Computed values

Within r2SCAN+rVV10, ordered Rb1.5Li0.5PuSe3 (C2/m) is found to have a mean atomic volume of 30 Å³/atom.
Pt3Ag3Au (P63/m) was studied in r2SCAN, where its mean atomic volume equals 16 Å³/atom.